We ran hybrid DFT (HSE06) on Ba substituting for Sr in Sr3FeN3 (space group P63/m) (1 in 12) and found that its DOS within ~0.4 eV of EF is 0.149 states/eV per atom, its net spin magnetic moment per cell is 0.007 Bohr magnetons and its largest local magnetic moment (spin contribution) is 2.040 Bohr magnetons.

When a (100)-oriented CaRuCoAs2 surface (space group I-4m2) (7.9 Å thick) is calculated with DFT (LDA), the work function φ is 4.46 eV.